Calculated properties

When 2H-silicon carbide in P63mc (temperature: 300) is calculated with HSE06, the lattice thermal conductivity along c at 300 K by the Boltzmann equation in HSE06 is 481.89 W/(m K). Experiment gives SiC (6H, P63mc) a thermal conductivity of 273 W/(m K) (single crystal, along c, 300 K, semi-insulating).
We ran HSE06 on pretulite (scandium orthophosphate) (temperature: 300) and found that its lattice thermal conductivity along c at 300 K by the Boltzmann equation in HSE06 is 19.77 W/(m K).
We ran HSE06 on Bi4Ti3O12 (bismuth titanate) in I-43d (temperature: 300) and found that its lattice thermal conductivity along c at 300 K by the Boltzmann equation in HSE06 is 1.56 W/(m K).
We ran HSE06 on Mg2TiGeO6 in R3 (temperature: 300) and found that its lattice thermal conductivity along c at 300 K by the Boltzmann equation in HSE06 is 9.52 W/(m K).
When Ga2 O7 Pd2 in C2/m (temperature: 300) is calculated with HSE06, the lattice thermal conductivity along c at 300 K by the Boltzmann equation in HSE06 is 16.21 W/(m K).
When Al3 Ge2 Sb3 in R3m (temperature: 300) is calculated with HSE06, the lattice thermal conductivity along c at 300 K by the Boltzmann equation in HSE06 is 25.51 W/(m K).
We ran HSE06 on ordered Ga0.75Al0.25N in P63mc (temperature: 300) and found that its lattice thermal conductivity along c at 300 K by the Boltzmann equation in HSE06 is 143.62 W/(m K).
When ilmenite-type MgGeO3 in R-3 (temperature: 300, grain: 20) is calculated with HSE06, the lattice thermal conductivity along c at 300 K by the Boltzmann equation in HSE06 is 13.97 W/(m K).
When chalcopyrite magnesium silicon nitride (temperature: 300) is calculated with HSE06, the lattice thermal conductivity along c at 300 K by the Boltzmann equation in HSE06 is 57.79 W/(m K). Measurements on MgSiN2 (Pna21) find a thermal conductivity of 23 W/(m K) (ceramic, 300 K).
When Th(CN2)2 in Fddd (temperature: 300) is calculated with HSE06, the lattice thermal conductivity along c at 300 K by the Boltzmann equation in HSE06 is 8.42 W/(m K).
When Al2 O9 Si1 Ti2 in C2/c (temperature: 300) is calculated with HSE06, the lattice thermal conductivity along c at 300 K by the Boltzmann equation in HSE06 is 3.54 W/(m K).
When O6 Sn1 Te1 Zn1 in P42nm (temperature: 300) is calculated with HSE06, the lattice thermal conductivity along c at 300 K by the Boltzmann equation in HSE06 is 14.54 W/(m K).
We ran HSE06 on Hf1 O6 Sn2 in P42/mnm (temperature: 300) and found that its lattice thermal conductivity along c at 300 K by the Boltzmann equation in HSE06 is 28.56 W/(m K).
We ran HSE06 on Ge1 Mg6 O8 in Fm-3m (temperature: 300) and found that its lattice thermal conductivity along c at 300 K by the Boltzmann equation in HSE06 is 13.77 W/(m K) and its rise in the lattice thermal conductivity in HSE06 at 300 K with one isotope of each element is 2.6 %.
When CuBe2AlSe4 in I-4 (temperature: 300) is calculated with HSE06, the lattice thermal conductivity along c at 300 K by the Boltzmann equation in HSE06 is 14.51 W/(m K).
When Lu2WO6 in P2/c (temperature: 300) is calculated with HSE06, the lattice thermal conductivity along c at 300 K by the Boltzmann equation in HSE06 is 4.48 W/(m K).